First-principles data

| Formula | Space group | System | Functional | Computed Eg [eV] |
|---|---|---|---|---|
| AgZr3 | Pm-3m | -1% (001) biaxial strain | DFT-PBE | 0.00 |
| Ge4PdPt3 | Pm | - | DFT-PBEsol | 0.00 |